PET-MAD-S 1.6+D3(BJ) (machine-learned potential) predicts that the tetragonal scheelite bismuth orthovanadate(001) surface (t_film = 11.6 Å) has a surface energy per unit area of 0.6 J/m².

SevenNet-l3i5 (machine-learned potential) gives the MnCoP(010) surface [Pnma] (t_film = 3.4 Å) a surface energy per unit area of 2.0 J/m².